Computed values

formula & space group & case & functional & remark & result & experiment \\
\hline
Mg2NdSi2 & P4/mmm & - & SOGGA & - & atomic volume 20.3 Å³/atom & - \\
Ga$_{4}$PBi$_{2}$Sb & P-42m & - & DFT-r2SCAN & - & formation energy per atom -0.12 eV atom⁻¹ & - \\
In$_{4}$CuIr & P4/mmm & neutral antisite In on the Cu sublattice, 24-atom supercell, elemental reference states & DFT-HSE06 & doubtful: it includes the strain energy of another functional's geometry & formation energy E$_{f}$ 0.66 eV & - \\
W$_{2}$B & I4/mcm & Sr substitutional on W, substitution level 1/16 & OFR2 & doubtful: it includes the strain energy of another functional's geometry & ΔE$_{sub}$ 5.54 eV & - \\
Al$_{5}$Pt$_{11}$ & P2/m & neutral Al monovacancy (next to 2 Al and 10 Pt), 32-atom host supercell & DFT-r2SCAN & - & average nearest-neighbor outward relaxation at the defect site -0.018 Å; maximum atomic displacement in the host lattice 0.177 Å & - \\
Ag$_{2}$CaGeS$_{4}$ & I222 & - & DFT-r2SCAN & - & median optical transition energy E$_{med}$ 5.727 eV & - \\
Ga$_{2}$Mg$_{4}$Sr(100) & Cmmm & 4.5 Å thick layer & DFT-r2SCAN & - & avg. NN distance r$_{NN}$ 2.711 Å; extent of the slab's atomic coordinates along the surface normal 3.003 Å; min. internuclear distance 2.496 Å & - \\
Li2BaCaP2 & P-3m1 & Cs substituting for Ba, 1 in 4 & DFT-r2SCAN & - & calculated widest gap in the density of states around E$_{F}$ 1.179 eV; calculated E$_{gap}$ (HOMO-LUMO) 0.000 eV & - \\
SnFr$_{2}$I$_{4}$ & - & (100)-oriented film, thickness: approx. 12 Å, indexing: ordered cell, substitution: Br for outermost I & HISS & - & E$_{vac}$ − E$_{CBM}$ 2.91 eV & - \\
LaCa$_{3}$Sr$_{2}$Te$_{6}$ & C2/m & K substitutional on Sr, substitution level 1/6 & SG4 & doubtful: it includes the strain energy of another functional's geometry & ΔE$_{sub}$ 0.98 eV & - \\
CuSc$_{3}$Mg$_{3}$Ge$_{2}$(10-10) & P-62m & 18.1 Å thick layer & vdW-DF-C09 & - & calculated bandgap energy 0.00 eV & - \\
Fe3As & P63/mmc & (0001) surface, 10.5 Å film & r²SCAN+rVV10 & - & near-Fermi-level density of states (DOS, window half-width ≈ 0.2 eV) 0.671 states/eV per atom; spin polarization near the Fermi level -45.34 %; largest local spin magnetic moment μ$_{spin}$ 2.952 μ_B & - \\
VMoS$_{4}$ & - & I substitutional on S (next to 2 Mo and 1 V) in a sheet, substitution level 1/24 & DFT-r2SCAN & doubtful & vacuum work function 5.71 eV & - \\
TaNb2MoCo12 & I4mm & neutral Mo-on-Co antisite (site 3 of 4), 32-atom cell & DFT-HSE06 & - & near-Fermi-level density of states (DOS, window half-width ≈ 0.4 eV) 0.463 states/eV per atom & - \\
CdI2-type VBr$_{2}$ & - & 2D sheet, number of layers: 1 & HISS & not the ground state & E$_{vac}$ − E$_{CBM}$ 2.11 eV & - \\
Al$_{4}$Mg$_{2}$Sr$_{3}$ & C2/m & - & SevenNet-0 (machine-learned potential) & - & atomic volume 28.8 Å³/atom & - \\
SnTa$_{2}$O$_{6}$(010) & C2/m & 7.7 Å thick layer & DFT-HSE06 & - & calculated bandgap energy 3.68 eV & - \\
geikielite (TiMgO$_{3}$) & - & - & DFT-HSE06 & - & calculated widest gap in the density of states around E$_{F}$ 5.331 eV; calculated E$_{gap}$ (HOMO-LUMO) 5.331 eV & band gap 3.7 eV (298 K) \\
In$_{4}$Sc$_{2}$TeS$_{7}$ & Pm & - & DFT (LDA) & - & near-Fermi-level density of states (DOS, window half-width ≈ 0.4 eV) 0.430 states/eV per atom & - \\
Ir$_{3}$Mn$_{3}$Zr$_{3}$SiGe$_{2}$ & Imm2 & - & DFT-PBEsol & doubtful & electron effective mass m* 1.56 m0 & - \\
Bi$_{2}$MgO$_{6}$ & P4$_{2}$/mnm & S substitutional on O (site 1 of 2), substitution level 1/24 & DFT-r2SCAN & - & lattice parameter a 4.908 Å; unit cell dimension c 9.823 Å; average nearest-neighbor distance at the 3-coordinate dopant site 2.431 Å; relative change in volume per atom 3.361 % & - \\
Ni$_{2}$Pd$_{9}$Te & P4/mmm & Mn substitutional on Pd (site 2 of 4), substitution level 1/18 & SOGGA11 & - & near-Fermi-level density of states (DOS, window half-width ≈ 0.4 eV) 1.294 states/eV per atom; spin polarization near the Fermi level -21.53 %; net μ$_{spin}$ per cell 8.654 μ_B; largest local spin magnetic moment μ$_{spin}$ 3.773 μ_B & - \\
In$_{3}$RhCa$_{3}$Ge$_{2}$ & P-62m & - & r²SCAN+D3(BJ) & - & near-Fermi-level density of states (DOS, window half-width ≈ 0.2 eV) 0.582 states/eV per atom & - \\
L21 AlCo$_{2}$Ti & - & Ir substitutional on Co, substitution level 1/16 & DFT-r2SCAN & doubtful: it includes the strain energy of another functional's geometry & ΔE$_{sub}$ -1.13 eV & - \\
RuSrGe$_{3}$ & P6$_{3}$/mmc & neutral interstitial Ge, 30-atom supercell, elemental reference states & r²SCAN+SOC & doubtful: it includes the strain energy of another functional's geometry & formation energy E$_{f}$ 3.20 eV & - \\
NiCuTe & - & (001) film, about 12 Å thick (on the ordered crystal's own axes) & DFT-HSE06 & - & calculated bandgap energy 0.00 eV & - \\
CuPt$_{2}$ & - & (001)-oriented film, thickness ≈ 11 Å, Al substituted for the outermost Pt & DFT-PBEsol & - & near-Fermi-level density of states (DOS, window half-width ≈ 0.2 eV) 0.588 states/eV per atom & - \\
PtCo$_{8}$ & I4/mmm & neutral Co monovacancy (next to 10 Co and 2 Pt), supercell size: 27 atoms, chemical potential limit: Co-rich & DFT-PBEsol & - & formation energy E$_{f}$ 1.81 eV & - \\
Ti$_{4}$C$_{3}$O(11-20) & R-3m & 7.6 Å thick layer & MS0 & - & calculated bandgap energy 0.00 eV & - \\
YLaS$_{3}$(001) & P2$_{1}$/m & 15.6 Å thick layer & HISS & - & calculated smallest direct gap 2.420 eV & - \\
Si$_{5}$C & P2/m & Sb substitutional on Si (site 3 of 5), substitution level 1/20 & rVV10 & - & near-Fermi-level density of states (DOS, window half-width ≈ 0.4 eV) 0.117 states/eV per atom & - \\
Co4Ga3Ge & R3 & - & DFT-r2SCAN & - & near-Fermi-level density of states (DOS, window half-width ≈ 0.4 eV) 0.656 states/eV per atom; spin polarization near the Fermi level -53.51 %; largest local spin magnetic moment μ$_{spin}$ 0.995 μ_B & - \\